{"formula": "Ba8SrAu4ZrO16", "sg": "P1", "case": "element: Au", "xc": "r²SCAN", "mean screening shift of Au 4f7/2 [eV]": 0.88}